DFT results

According to r²SCAN+rVV10, a shorted capacitor of wurtzite AlN (0001) between Al-ended CoAl(001) electrodes (8 cation planes thick, CsCl-type CoAl strained to fit the film, abrupt single-domain model, planes counted from the interface that the polarization points away from) (remark: not checked against measurements) has a cation ⟨q_Bader⟩ in cation layer 7 of 2.40 e and a cation ⟨q_Bader⟩ in cation layer 8 of 2.09 e.